Computed values

| Crystal | System | Method | Remark | Result |
|---|---|---|---|---|
| Si (Fd-3m) with Bi on 1.56% of the Si sites (7.7×10²⁰ cm⁻³) | periodic array of neutral dopants, at the undoped r2SCAN lattice, no spin-orbit coupling | LAK on r2SCAN geometries | not checked against measurements | free electrons per dopant 1 |
| 2H-WS₂ (P63/mmc) with 6.25% of the S atoms replaced by Br (2.3×10²¹ cm⁻³) | bulk layered crystal, periodic array of neutral dopants, at the undoped r2SCAN+rVV10 lattice, no spin-orbit coupling | HSE06 on r2SCAN+rVV10 geometries | not checked against measurements; one dopant per cell can't show mixed charge states | free electrons per dopant 1 |
| InGaZnO₄ (space group R3m) doped with 1.4×10²¹ cm⁻³ Al on 11.1% of the Zn sites | crystal with Ga and Zn in separate layers, periodic array of neutral dopants, at the undoped r2SCAN lattice, no spin-orbit coupling | r2SCAN meta-GGA | not checked against measurements | free electrons per dopant 1 |
| F-doped ZnO (P63mc, 2.08% of O sites substituted, 8.8×10²⁰ cm⁻³) | periodic array of neutral dopants, at the undoped r2SCAN lattice, no spin-orbit coupling | r2SCAN meta-GGA | not checked against measurements | free electrons per dopant 1 |
| 4H-SiC (P63mc) with Sb on 2.78% of the Si sites (1.3×10²¹ cm⁻³) | periodic array of neutral dopants, site beside 4 C (quasi-cubic), at the undoped r2SCAN lattice, site symmetry 3m, no spin-orbit coupling | HSE06 on r2SCAN geometries | not checked against measurements; another form is close in energy, and other methods may prefer it | free electrons per dopant 1 |
| ZnO (P63mc) with In on 2.78% of the Zn sites (1.2×10²¹ cm⁻³) | periodic array of neutral dopants, at the undoped r2SCAN lattice, no spin-orbit coupling | HSE06 on r2SCAN geometries | not checked against measurements | free electrons per dopant 1; calculated band gap Eg of the undoped host 2.514 eV |
| ZnO (P63mc) with Sc on 2.78% of the Zn sites (1.2×10²¹ cm⁻³) | periodic array of neutral dopants, at the undoped r2SCAN lattice, no spin-orbit coupling | TASK on r2SCAN geometries | not checked against measurements | free electrons per dopant 1 |
| SiGe (F-43m) with Bi on 3.12% of the Si sites (7.3×10²⁰ cm⁻³) | ordered alloy, periodic array of neutral dopants, at the undoped r2SCAN lattice, no spin-orbit coupling | LAK on r2SCAN geometries | not checked against measurements | free electrons per dopant 1 |
| InGaZnO4 (R3m) with Sb on 6.25% of the Zn sites (7.7×10²⁰ cm⁻³) | crystal with Ga and Zn in separate layers, periodic array of neutral dopants, at the undoped r2SCAN lattice, site symmetry m, no spin-orbit coupling | TASK on r2SCAN geometries | not checked against measurements; one dopant per cell can't show mixed charge states | free electrons per dopant 1 |
| tetragonal SnO₂ (P42/mnm) with 4.17% of the Sn atoms replaced by W (1.1×10²¹ cm⁻³) | periodic array of neutral dopants, at the undoped r2SCAN lattice, no spin-orbit coupling | HSE06 on r2SCAN geometries | not checked against measurements; one dopant per cell can't show mixed charge states; dopant states pin the Fermi level, so the carrier count is an estimate | free electrons per dopant 0.69 |
| heavily phosphorus-doped Si₃Ge (P-4m2, doping concentration 7.5 × 10²⁰ cm⁻³, 2.08% of the Si sublattice) | ordered alloy, periodic array of neutral dopants, site beside 4 Si, at the undoped r2SCAN lattice, site symmetry -42m, no spin-orbit coupling | LAK on r2SCAN geometries | not checked against measurements; another form is close in energy, and other methods may prefer it | free electrons per dopant 1 |
| InGaZnO₄ (space group R3m) doped with 1.4×10²¹ cm⁻³ Ta on 11.1% of the Ga sites | crystal with Ga and Zn in separate layers, periodic array of neutral dopants, at the undoped r2SCAN lattice, no spin-orbit coupling | r2SCAN meta-GGA | not checked against measurements | free electrons per dopant 2 |